Na3LiN12 (C2/m) / r²SCAN / avg. distance from Li to its 6 NNs: 2.325 Å / avg. distance from Na to its 6 NNs: 2.449 Å
NaLi3Po4Se4S4 (C222) / PBEsol / avg. distance from Li to its 6 NNs: 2.843 Å